First-principles data

substitutional zinc (Zn_Si) near the interface in an amorphous SiO2-on-InGaZnO4 stack, both layers amorphous, 5.7 Å into the amorphous SiO2 from interface 2, at a site bonded to 4 O by HSE06 (remark: one site in one model; a metastable level; includes a wider rearrangement of the stack; this method missed its lab check; includes rebonding) => charge transition level above the a-InGaZnO4 VBM for -2 → -1, at the fixed geometry of the initial charge state 0.68 eV, relaxation energy after the vertical transition from charge -2 to -1 1.32 eV, total mass-weighted displacement, -1/-2 23.9 amu^½ Å
O interstitial near the amorphous HfO2/amorphous InGaZnO4 interface, 0.7 Å into the amorphous InGaZnO4 from interface 1, bonded to 1 In + 1 O at charge +1, bonded to 1 Ga + 1 In + 1 Zn at charge -2 by HSE06 (remark: one site in one model; a metastable level; the glass itself may hold the carrier; includes a wider rearrangement of the stack; the defect moves or rebonds away from this site; not converged with the cell's size; its depth differs with its charge; this method missed its lab check; includes rebonding) => charge transition level above the a-InGaZnO4 VBM for -1 → -2, at the fixed geometry of the initial charge state 3.67 eV, relaxation energy after the vertical transition from charge -1 to -2 1.74 eV, charge transition level above the a-InGaZnO4 VBM for -2 → -1, at the fixed geometry of the initial charge state 0.49 eV, relaxation energy after the vertical transition from charge -2 to -1 1.43 eV, total mass-weighted displacement, -1/-2 22.9 amu^½ Å
substitutional aluminum (Al_Ga) near the interface in an amorphous Al2O3-on-InGaZnO4 stack, both layers amorphous, 2.2 Å into the amorphous InGaZnO4 from interface 1, at a site bonded to 5 O by HSE06 (remark: one site in one model; a metastable level; includes a wider rearrangement of the stack; this method missed its lab check; includes rebonding) => charge transition level above the a-InGaZnO4 VBM for +1 → 0, at the fixed geometry of the initial charge state 3.13 eV, relaxation energy after the vertical transition from charge +1 to 0 2.24 eV, total mass-weighted displacement, +1/0 11.0 amu^½ Å